Simulation summary

Pt3ErSi [P4mm, no. 99] | PBE | enthalpy of formation: -1.06 eV per atom
AgInTe2 [Pmc21] | HSE06 | calculated min. direct gap: 0.78 eV; vs observed: AgInTe2 (I-42d): smallest direct gap 1.12 eV (300 K, absorption)
ZnNiY [P6_3/mmc, no. 194] | r2SCAN | V/N: 18.3 Å³/atom
RuVF6 [P-1] | r2SCAN+U | enthalpy of formation: -2.52 eV per atom
LaNbReO6 [C2/m] | r2SCAN | maximum on-site magnetic moment: 1.20 μB | saturation magnetic polarisation Js: 0.00 T | energy of the lowest non-ferromagnetic order relative to the ferromagnetic state: -136 meV per magnetic atom
Ni4Mn2MgLi [P4/mmm, no. 123] | r2SCAN | magnetization M: 1.16 μB/atom
TcPtF6 [C2/m, no. 12] | r2SCAN | calculated Eg: 1.57 eV
Al3Cu2AsSe4 [I-4m2, no. 119] | HSE06 | calculated Eg: 1.82 eV
TaAuN2 [R-3m, no. 166] | r2SCAN+rVV10 | crystallographic density Dx: 12.72 g/cm3 | energy relative to competing phases: 247 meV per atom | cohesive energy Ec: 6.03 eV per atom
Mg4K3H12 [Im-3m, no. 229] | r2SCAN | crystallographic density Dx: 1.52 g/cm3 | energy relative to competing phases: 149 meV per atom | cohesive energy Ec: 2.15 eV per atom | Fermi-level density of states: 0.26 per eV per atom
TaCsF6 [Fm-3m, no. 225] | PBE | calculated Eg: 6.55 eV
Al2CoMn [I4/mmm, no. 139] | r2SCAN (remark: the magnetic order is undecided) | maximum on-site magnetic moment: 3.12 μB | saturation magnetic polarisation Js: 0.00 T | abs(P(EF)): 0.0 % | energy of the lowest non-ferromagnetic order relative to the ferromagnetic state: -46 meV per magnetic atom